Calculated properties

When Hg2TeSe (P-4m2) is calculated with Stillinger-Weber (force field), the highest Gamma-point phonon wavenumber of the calculated cell is 205.3 cm-1 and the mixing enthalpy with respect to F4̄3m HgSe and F4̄3m HgTe is 8.210 meV/atom.